Simulation summary

ordered W0.5Mo0.5S2 (Amm2, orthorhombic)
functional: r2SCAN+D3(BJ)
formation energy per atom: -1.03 eV/atom

ordered Ag2SnSTe1.5Se0.5 (P1, triclinic)
functional: DFT (LDA)
formation energy per atom: -0.13 eV/atom

AgAsF4 (P4/mmm)
functional: TPSSh
calculated direct band gap: 2.615 eV

ordered MnAl0.5In0.5 (P4/mmm, tetragonal)
functional: hybrid DFT (HSE06)
calculated bandgap: 0.00 eV

FrInS2 (C2/c, monoclinic)
functional: vdW-DF-cx
remark: doubtful: it includes the strain energy of another functional's geometry
formation energy per atom: -0.99 eV/atom

Mg3BN3 (P6_3/m, hexagonal)
functional: DFT (LDA)
remark: without LO-TO splitting
ω_max(Γ): 1035 cm⁻¹

Ag3SbO4 (P-43n, cubic), -2% uniaxial strain parallel to [110]
functional: hybrid DFT (HSE06)
atomic volume: 15.8 Å3/atom

Fr2CaCl4 (I4/mmm, tetragonal)
functional: MS0
calculated bandgap: 5.59 eV

LiNbO3-type ZnTiO3 (R3c), +3% biaxial strain in the (0001) plane
functional: hybrid DFT (HSE06)
calculated bandgap: 4.54 eV
expt.: unstrained ZnTiO3 (R-3): band gap 3.1 eV

Rb3AlGa2O6 (C2/m, monoclinic)
functional: CAM-B3LYP
calculated bandgap: 8.24 eV

In4AlPSb4 (R3m)
functional: DFT-PBEsol
remark: without LO-TO splitting
ω_max(Γ): 311 cm⁻¹

BClBrI (P2_1/m, monoclinic), P = 1 GPa
functional: DFT (LDA)
atomic volume: 26.6 Å3/atom

NaCd2AlS4 (I-42m, tetragonal)
functional: vdW-DF3-opt2
mh* (harmonic average over directions): 0.798 m_0
Voigt–Reuss–Hill shear modulus: 14.44 GPa
modulus of elasticity (Hill average): 39.44 GPa
stiffness matrix element C11: 73.61 GPa
stiffness matrix element C12: 44.58 GPa

ordered Ba0.5Sr0.5HfO3 (R3, rhombohedral), P = 2.5 GPa
functional: DFT-PBEsol
remark: without LO-TO splitting
ω_max(Γ): 677 cm⁻¹

Sb3GaP4 (P3m1, trigonal)
functional: HISS+SOC
atomic volume: 31.3 Å3/atom

BeMgGeTe4 (I-4)
functional: hybrid DFT (HSE06)
atomic volume: 30.3 Å3/atom